Calculated properties

According to PBEsol on HSE06 geometries, V_Si in diamond cubic Si (#227) (charge +1, spin 1/2, about D2d symmetry, nucleus: Si with 4 Si at 2.35 to 2.41 Å, 2.39 Å from the atom with the most spin, mean of 4 alike) (remark: the ground state is unsure; may not be the lowest state of this charge; not fully relaxed; not the lowest state that a search found) has an integrated spin magnetization in the atom's Voronoi volume of 0.002 electrons.